DFT results

[rev-vdW-DF2 on r²SCAN+rVV10 geometries] one Sn atom on free-standing monolayer h-BN with a six-atom hole (one ring) whose 6 rim atoms each carry one H (remark: the same calculation in r2SCAN+rVV10 missed its lab check): E_ads at the most favorable site, referenced to the isolated atom, positive for binding = 0.63 eV, penetration transition-state energy vs. free atom = 0.28 eV, lowest-energy-site energy with respect to an adatom on the pristine monolayer = -0.12 eV, transition-state energy of through-layer migration, adatom on the pristine layer as reference = 0.80 eV
[r²SCAN+rVV10] isolated Ni atom on defective free-standing ML InSe (one V_Se, upper face) (remark: this method missed its lab check): E_ads at the most favorable site, referenced to the isolated atom, positive for binding = 4.98 eV, penetration transition-state energy vs. free atom = -2.69 eV, energy at the most stable site relative to bulk Ni = -0.13 eV, ΔETS for passing through the sheet (ref. bulk Ni) = 2.16 eV
[r2SCAN] copper dialuminide (space group I4/mcm, tetragonal), N-O interstitial pair, θ phase structure, 96-site supercell, 2.65 Å apart, sharing 2 host neighbours, N beside 4 Al, O beside 4 Al (remark: not checked against measurements): pair binding energy (positive when binding is favorable) = 0.150 eV
[RPBE on rescaled r²SCAN geometries] aluminum (space group Fm-3m, cubic), B-N interstitial pair, 108-site supercell, 1.52 Å apart, sharing 3 host neighbours, B beside 6 Al, N beside 4 Al (remark: not checked against measurements; takes r2SCAN's k-mesh correction, which is too large for this functional): pair binding energy (positive when binding is favorable) = -0.441 eV
[HSE06+rVV10 on r²SCAN+rVV10 geometries] single Li atom on unsupported 1H-phase WS2 monolayer with a pore left by removing one W and its full shell of six S (remark: the same calculation in r2SCAN+rVV10 missed its lab check; the empty opening is metastable): E_ads at the most favorable site, referenced to the isolated atom, positive for binding = 3.67 eV, penetration transition-state energy vs. free atom = -3.67 eV, lowest-energy-site energy with respect to an adatom on the pristine monolayer = -2.25 eV, transition-state energy of through-layer migration, adatom on the pristine layer as reference = -2.25 eV
[rev-vdW-DF2 on r²SCAN+rVV10 geometries] Na/1H-WS2 free-standing monolayer with a four-S vacancy cluster made of two adjacent empty columns (one Na atom) (remark: the same calculation in r2SCAN+rVV10 missed its lab check): E_ads at the most favorable site, referenced to the isolated atom, positive for binding = 2.25 eV, penetration transition-state energy vs. free atom = 2.67 eV, lowest-energy-site energy with respect to an adatom on the pristine monolayer = -1.49 eV, transition-state energy of through-layer migration, adatom on the pristine layer as reference = 3.42 eV
[RPBE on r²SCAN+rVV10 geometries] one Ta atom on free-standing pristine hexagonal bilayer SiO2 (remark: the same calculation in r2SCAN+rVV10 missed its lab check): E_ads at the most favorable site, referenced to the isolated atom, positive for binding = 1.48 eV
[rev-vdW-DF2 on r²SCAN+rVV10 geometries] Ti single atom on suspended monolayer h-BN containing a four-atom vacancy cluster (N + 3 nearest neighbours) (remark: the same calculation in r2SCAN+rVV10 missed its lab check): E_ads at the most favorable site, referenced to the isolated atom, positive for binding = 10.93 eV, lowest-energy-site energy with respect to an adatom on the pristine monolayer = -10.02 eV